Computed values

β-ZrF4(100) with one extra ZrF4 unit, reaction ZrH2* + F* + SiH4(g) → ZrH3* + SiH3F(g) at the added Zr atom (originally bonded to 6 F), in-plane supercell area: 1.54 nm2 / r²SCAN+rVV10 (remark: not checked against measurements) / reaction energy of the ligand's uptake: 0.93 eV
amorphous form of GaF3, reaction Ga* + F* + Zn(C2H5)2(g) → Ga(C2H5)* + ZnF(C2H5)(g) at a top Ga atom (originally bonded to 5 F), in-plane supercell area: 1.39 nm2 / r²SCAN+rVV10 (remark: not checked against measurements; one site of one small amorphous model) / reaction energy of the ligand's uptake: -0.95 eV
fluorinated (-111) surface of monoclinic HfO2 with 18.3 F atoms per nm², reaction Hf(N2H4)* + N2H4(g) → Hf(N2H4)2* at a top Hf atom (originally bonded to 6 F; already out on the surface, 6.3 Å from its lattice site), with surface reconstruction, 1.31 nm² surface cell / RPBE//r²SCAN+rVV10 (remark: not checked against measurements; the surface has many rebuilt forms, and lower ones may exist; the surface is metastable, as it has a lower form) / reaction energy of the ligand's uptake: -1.14 eV
α-AlF3(01-12), five-coordinated site, reaction Al(OH)* + F* + H2O(g) → Al(OH)2* + HF(g) at a top Al atom (originally bonded to 5 F), in-plane supercell area: 1.92 nm2 / ωB97M-V//r²SCAN+rVV10 (remark: not checked against measurements) / reaction energy of the ligand's uptake: 0.19 eV
NiF2(110), reaction Ni(PMe3)* + PMe3(g) → Ni(PMe3)2* at a top Ni atom (originally bonded to 5 F), 1.20 nm² cell / HSE06-D3(BJ)//r²SCAN+rVV10 (remark: not checked against measurements) / reaction energy of the ligand's uptake: 0.41 eV
amorphous ZrF4, reaction ZrH* + F* + SiH4(g) → ZrH2* + SiH3F(g) at a top Zr atom (originally bonded to 6 F), 1.39 nm² cell / rev-vdW-DF2//r²SCAN+rVV10 (remark: not checked against measurements; one site of one small amorphous model) / reaction energy of the ligand's uptake: 1.01 eV
clean bixbyite Y2O3(111), reaction YCl3* + pyridine(g) → YCl3(py)* (py = pyridine) at a top Y atom (originally bonded to 5 O), in-plane supercell area: 1.94 nm2 / rev-vdW-DF2//r²SCAN+rVV10 (remark: not checked against measurements; a state may be metastable) / reaction energy of the ligand's uptake: -0.44 eV
a-SiO2 carrying 1.4 free OH nm⁻², reaction Si* + CH3SH(g) → Si(SCH3)* + H* (on O) at a top Si atom (originally bonded to 4 O), in-plane supercell area: 1.45 nm2 / RPBE//r²SCAN+rVV10 (remark: not checked against measurements; a state may be metastable; another Si also takes a fifth neighbour, which the equation doesn't show; one patch of a glass that a learned potential made; the site is in a strained three-membered ring; the surface is metastable, as it has a lower form) / reaction energy of the ligand's uptake: -0.26 eV